Calculated properties

| crystal | symmetry | case | theory | Gd Mössbauer isomer shift with respect to a source in SmPd3 [mm/s] | nuclear quadrupole coupling constant of gadolinium [mm/s] | EFG Vzz (Gd) [×10²¹ V/m²] | η of the EFG at Gd |
|---|---|---|---|---|---|---|---|
| Gd3Sb5O12 | I-43m, #217 | 155Gd Mössbauer spectrum | r2SCAN | 0.53 | -10.75 | -24.4 | 0.00 |
| GdPuO4 | I41/amd, #141 | 155Gd Mössbauer spectrum | r2SCAN | 0.53 | 1.72 | 3.91 | 0.00 |
| NaGdTiO4 | P4/nmm | 155Gd Mössbauer spectrum | r2SCAN | 0.60 | -9.57 | -21.7 | 0.00 |
| Gd2Ge2O7 | P41212, #92 | 155Gd Mössbauer spectrum | r2SCAN | 0.53 | 6.13 | 13.9 | 0.96 |
| Gd(C2O4)Cl·3H2O | P21/c | 155Gd Mössbauer spectrum | r²SCAN+rVV10 | 0.60 | 4.85 | 11.0 | 0.90 |
| BaGdCo2O5 | P4/mmm, #123 | 155Gd Mössbauer spectrum | r2SCAN | 0.55 | -1.73 | -3.93 | 0.03 |
| TlGdP2Se6 | P21, #4 | 155Gd Mössbauer spectrum | r²SCAN+rVV10 | 0.61 | -2.59 | -5.89 | 0.88 |
| Li3GdAs2 | P-3m1, #164 | 155Gd Mössbauer spectrum | r2SCAN | 0.54 | -0.89 | -2.01 | 0.00 |
| Gd3In | Pm-3m, #221 | 155Gd Mössbauer spectrum | r2SCAN | 0.17 | 2.51 | 5.71 | 0.00 |
| NaGdCl4 | P-1, #2 | 155Gd Mössbauer spectrum | r²SCAN+rVV10 | 0.57 | -3.15 | -7.16 | 0.72 |
| CsGdMnTe3 | Cmcm | 155Gd Mössbauer spectrum | r²SCAN+rVV10 | 0.54 | 2.14 | 4.85 | 0.06 |
| KGdCdTe3 | Cmcm, #63 | 155Gd Mössbauer spectrum | r²SCAN+rVV10 | 0.56 | 3.66 | 8.32 | 0.08 |
| Gd2YCuAl3Si2 | Amm2, #38 | 155Gd Mössbauer spectrum | r2SCAN | 0.44 | 2.64 | 5.99 | 0.35 |
| BaGdO3 | R-3c, #167 | 155Gd Mössbauer spectrum | r2SCAN | 0.10 | 1.84 | 4.17 | 0.00 |
| GdNiC2 | Amm2, #38 | 155Gd Mössbauer spectrum | r2SCAN | 0.54 | 1.82 | 4.14 | 0.68 |
| Ca4GdO(BO3)3 | Cm, #8 | 155Gd Mössbauer spectrum | r2SCAN | 0.53 | -7.93 | -18.0 | 0.62 |